compound  system  functional  remark  result
hydroxylated monoclinic HfO₂(1̄11) surface (2.3 terminal OH/nm², 2.3 bridging OH/nm²)  C atom (in C10H14IrO4; bonded to O and 2 C; one of 4 alike) of the adsorbed product of the step O-H* + Ir(acac)3 → O-Ir(acac)2* + Hacac, 0.76 nm⁻² coverage  r2SCAN on r2SCAN+rVV10 geometries  the product may have lower forms  Bader charge of C (ground state) 0.70 e; range of the initial-state C 1s shifts over the like atoms (highest less lowest) 0.39 eV
α-cristobalite SiO2(101) with 2.4 OSiMe3 and 2.4 OH per nm²  C atom (in a molecule with no bond to the surface; bonded to 3 H and Hf) of intact adsorbed Hf(MeCp)2Me(OMe), coverage 0.61 per nm²  r2SCAN on r2SCAN+rVV10 geometries  one of several forms of this termination  Bader charge of C (ground state) -0.38 e; Bader charge of C (with the core hole, counting its charge) -1.21 e; adsorbate's gain of Bader electrons with the core hole (which overstates the charge transfer) 0.04